DFT results

## gaseous NiCl2(tmeda), name: dichloro(tetramethylethylenediamine)nickel
ωB97X-D3(BJ) results
Hirshfeld charge on the Ni atom: 0.28 e
Hirshfeld charge on each Cl atom: -0.37 e
Hirshfeld charge on the tetramethylethylenediamine ligand: 0.46 e
Hirshfeld spin population on the Ni atom: 1.71
Hirshfeld spin population on each Cl atom: 0.07
Hirshfeld spin population on the tetramethylethylenediamine ligand: 0.16